We ran GFN1-xTB (tight binding) on boron monoarsenide [P-6m2] and found that its elastic constant C33 is 24.73 GPa and its elastic constant C44 is 1.74 GPa. When CrNiAs [P-62m] (-3.6% biaxial strain in the (0001) plane) is calculated with MACE-MPA-0 (machine-learned potential), the energy relative to the unstrained cell is 25.68 meV/atom and the mean in-plane stress, positive in tension is -9.030 GPa.